Calculated properties

GGA-PBEsol predicts that Zr3Ni4Ge4 in Immm (+2.4% biaxial strain in the (001) plane, other dimensions held) has a near-Fermi-level density of states (DOS, window half-width ≈ 0.4 eV) of 0.459 states/eV per atom, an energy difference ΔE with respect to the unstrained lattice of 19.51 meV/atom and a half-trace of the in-plane stress tensor (compression negative) of 8.536 GPa.

LDA gives Ni2AgPb in I4/mmm a near-Fermi-level density of states (DOS, window half-width ≈ 0.4 eV) of 0.630 states/eV per atom.

r²SCAN+D3(BJ) predicts that TaW3S5Se3 in Cm (-1% biaxial strain in the (100) plane) has a near-Fermi-level density of states (DOS, window half-width ≈ 0.4 eV) of 0.254 states/eV per atom, an energy difference ΔE with respect to the unstrained lattice of 3.406 meV/atom and a half-trace of the in-plane stress tensor (compression negative) of -2.790 GPa.

vdW-DF3-opt1 predicts that Mo2Pd2GeSi in Pmc21 has a near-Fermi-level density of states (DOS, window half-width ≈ 0.4 eV) of 0.768 states/eV per atom.

r²SCAN gives FeIrN4 in P21212 a near-Fermi-level density of states (DOS, window half-width ≈ 0.4 eV) of 0.305 states/eV per atom.

HSE predicts that Sc2Co3Al in P63/mmc (remark: doubtful: a missing or small moment may come from starting with too little spin, or none) has a near-Fermi-level density of states (DOS, window half-width ≈ 0.4 eV) of 0.430 states/eV per atom, a G_VRH of 58.09 GPa, a Young's modulus E in the Hill approximation of 153.5 GPa, an elastic stiffness c11 of 242.4 GPa, an elastic stiffness c12 of 69.18 GPa and an elastic stiffness c13 of 102.8 GPa.

r²SCAN-L gives FeBiO4 in I41/a a near-Fermi-level density of states (DOS, window half-width ≈ 0.4 eV) of 0.285 states/eV per atom, a spin polarisation in the vicinity of the Fermi level of 82.32 % and a largest local spin magnetic moment μ_spin of 2.515 μB.

GGA-PBEsol predicts that Y4GeBiSe2 in Imma (biaxial ε∥ = -1%, (001) plane) has a near-Fermi-level density of states (DOS, window half-width ≈ 0.4 eV) of 0.287 states/eV per atom, an energy difference ΔE with respect to the unstrained lattice of 3.180 meV/atom and a half-trace of the in-plane stress tensor (compression negative) of -1.990 GPa.

HSE gives Sc2Ni9Ga in P4/mmm a near-Fermi-level density of states (DOS, window half-width ≈ 0.4 eV) of 0.304 states/eV per atom, a spin polarisation in the vicinity of the Fermi level of -46.19 % and a largest local spin magnetic moment μ_spin of 0.629 μB.

GGA-PBEsol gives Li2GaMnSe4 in P2/m (spin polarization neglected) a near-Fermi-level density of states (DOS, window half-width ≈ 0.4 eV) of 0.815 states/eV per atom and an energy referenced to the solution from a ferromagnetic initial guess of 886.0 meV per Mn atom.

optB88-vdW predicts that MoAsO5 in C2/c (at 4 gigapascals) has a near-Fermi-level density of states (DOS, window half-width ≈ 0.4 eV) of 0.361 states/eV per atom, a spin polarisation in the vicinity of the Fermi level of 45.78 % and a largest local spin magnetic moment μ_spin of 0.719 μB.

OFR2 gives Ti6C5S in C2/m (at 3 gigapascals) a near-Fermi-level density of states (DOS, window half-width ≈ 0.4 eV) of 0.299 states/eV per atom.

rMS-RPBEl gives BaSrRu2O6 in P63/mmc (at 2 gigapascals) a near-Fermi-level density of states (DOS, window half-width ≈ 0.4 eV) of 0.565 states/eV per atom.

SOGGA predicts that LaMnRuP2 in F222 has a near-Fermi-level density of states (DOS, window half-width ≈ 0.4 eV) of 0.603 states/eV per atom.

rev-vdW-DF2 predicts that Ga3B5N5P3 in P3m1 (at the lattice parameters of Al3B5N5P3) has a near-Fermi-level density of states (DOS, window half-width ≈ 0.4 eV) of 0.280 states/eV per atom.

GGA-PBEsol predicts that NiGe4 in P3121 (biaxial ε∥ = +2%, (0001) plane) has a near-Fermi-level density of states (DOS, window half-width ≈ 0.4 eV) of 0.379 states/eV per atom, an energy difference ΔE with respect to the unstrained lattice of 6.672 meV/atom and a half-trace of the in-plane stress tensor (compression negative) of 3.298 GPa.